{"formula": "ZrGa2-type Al2Ti", "case": "r2SCAN structure, axes a < c < b", "xc": "LAK", "mean Fermi velocity [×10⁵ m/s]": 5.14}